Computed values

crystal; space group; method; plasma energy in r2SCAN [eV]; resistivity at 300 K of a square wire 8 nm wide in r2SCAN [μΩ cm]; phonon-limited resistivity at 77 K by Ziman's formula in r2SCAN [μΩ cm]; Drude lifetime of the electrons at 300 K [fs]; rise of the phonon-limited resistivity with temperature at 300 K in r2SCAN [% per K]; ratio of the highest to the lowest resistivity by direction in r2SCAN
Na2Li2Zn15 intermetallic; R-3m; r2SCAN; 5.26; 27.2; 3.31; 9.6; 0.355; 1.41